Simulation summary

Task: estimate the HSE06 on r²SCAN geometries result for a Zn atom (bonded to 4 O; 1.79 Å from the defect) at an O vacancy (charge +2; the missing O was bonded to 1 In, 1 Ga and 2 Zn; nearest metals Zn at 1.8 Å, Zn at 1.8 Å, Ga at 2.7 Å, In at 3.0 Å and Zn at 3.0 Å) in a-InGaZnO4 (cooling rate 3 K/ps) (remark: such values missed their lab check; a learned potential made the glass; includes a lasting rearrangement of the glass).
Answer: ⁶⁷Zn quadrupolar coupling constant C_Q -21.3 MHz